HSE06 run on wurtzite GaN (P6₃mc), B substitutional on Ga paired with a native N interstitial, charge 0, spin 1/2, about Cs symmetry, nucleus: Ga with 5 N at 1.98 to 2.17 Å, 2.17 Å from the atom with the most spin (remark: the isotropic part lacks core polarization) finished: isotropic ⁶⁹Ga hyperfine coupling a = -22.0 MHz, axial ⁶⁹Ga hyperfine coupling b (A∥ = a + 2b) = -1.19 MHz